Computed values

Sc2AlN3 in P21/m was studied in PBEsol, where its bulk elastic modulus equals 222 GPa.
Within HSE12s, Sc3As2 in R-3m is found to have a density of states N(E) averaged over approximately EF ± 0.2 eV of 0.627 states/eV per atom.
Within r2SCAN, Ce₃SnO₈ in Pm3̄m is found to have a hole eff. mass (directional harmonic avg.) of 2.083 m0.
fluorite-type strontium dichloride in Fm3̄m was studied in PBEsol (remark: without LO-TO splitting), where its top zone-centre optical mode equals 180 1/cm.
V₂MoFe in F4̄3m was studied in r2SCAN (remark: doubtful), where its ρ equals 7.783 g/cm^3, its mean nearest-neighbor separation equals 2.600 Å, its lattice parameter along the a axis equals 6.005 Å and its ⟨d⟩ from the Fe site to its 8 NNs equals 2.600 Å.
Cu₂In₂SeSTe₂ in C2 was studied in r²SCAN+D3(BJ)-ATM, where its formation energy equals -0.4 eV/atom.
Within GFN1-xTB (tight binding), InAl₂P₃ in Immm is found to have a lowest optical-branch frequency at the BZ center (negative for an imaginary mode) of 93.09 1/cm.
Ti₃Te₄ in R3̄m was studied in vdW-DF-C09, where its computed electronic band gap equals 0.0 eV.
Within PBEsol, TaNb3 in Cmcm is found to have a bulk resistivity at room temperature of 20 μΩ·cm.
Within HSE06, potassium iodate in Pmn2₁ is found to have a ρ of 3.883 g/cm^3, a mean nearest-neighbor separation of 2.025 Å, a lattice parameter along the a axis of 6.252 Å, a unit-cell edge length b of 4.484 Å, a lattice constant c of 6.529 Å and a ⟨d⟩ from the K site to its 12 NNs of 3.233 Å. Experimentally, KIO3 (P1) has a density of 3.9 g/cm³ (293 to 298 K).
ScZrRuCu in F4̄3m (using the ScZrRuIr cell parameters) was studied in HSE06, where its density of states N(E) averaged over approximately EF ± 0.2 eV equals 0.482 states/eV per atom.
Within PBEsol, Ag₂CuZn in P4mm (remark: without LO-TO splitting) is found to have a top zone-centre optical mode of 202 1/cm.
Pt₄AlGa₃Ge₄ in P4̄3m (+1% uniaxial deformation along [001]) was studied in r2SCAN, where its ρ equals 10.26 g/cm^3, its mean nearest-neighbor separation equals 2.569 Å, its minimum first-shell distance around Al equals 2.546 Å, its longest Al bond length in the first coordination shell equals 2.546 Å and its average transverse strain equals -0.440 %.
Lu2S3 in Fddd (on the lattice of Y2S3) was studied in HSE06, where its computed direct band gap equals 2.865 eV.
Within PBEsol, Sc3Al2AgSe8 in R3m (remark: doubtful: the gap is so narrow that the bands may be inverted) is found to have an electron effective mass m* of 0.18 m0.
Ga₃AlP₂Sb₂ in R3m (+2.4% uniaxial deformation along [112̄0]) was studied in PBEsol (remark: without LO-TO splitting), where its top zone-centre optical mode equals 424 1/cm.